DFT results

Q: What does HSE06 on r2SCAN geometries give for an O atom (bonded to 1 Ga and 2 Zn; to 1 In, 1 Ga and 2 Zn without the defect; 1.67 Å from the defect) at interstitial H (charge +1; as a hydroxyl; nearest metals Ga at 2.4 Å, In at 2.6 Å, Zn at 2.7 Å, Zn at 2.7 Å and Ga at 2.9 Å) in amorphous InGaZnO4 (cooled at 3 K/ps) (remark: such values missed their lab check; a learned potential made the glass)?
A: The quadrupole coupling C_Q of ¹⁷O is 3.89 MHz.

Q: What does ωB97M-V//r2SCAN+rVV10 give for the reaction O-H* + HfCp2Cl2 → O-Hf(C5H5)Cl2* + CpH (HfCp2Cl2 = dichlorobis(cyclopentadienyl)hafnium) at a full inhibitor layer of bis(dimethylamino)dimethylsilane (bound by SiMe2(NMe2)2 + H* → SiC4H12N* + C2H7N; 2.1 per nm²) on OH-terminated amorphous SiO2 (4.1 OH nm⁻²) (surface cell area 1.45 nm²) (remark: not checked against measurements; one patch of a glass that a learned potential made; the slab has a lower form)?
A: The transition-state energy (relative to the separated reactants) is 1.40 eV, the activation barrier (from the adsorbed state) is 2.39 eV, the shift of the transition-state energy by the inhibitor (inhibited less uninhibited surface, each at its best site) is 1.21 eV, the reaction energy (from the separated reactants to the adsorbed products) is 0.65 eV and the reaction energy (from the separated reactants to the separated products) is 0.31 eV.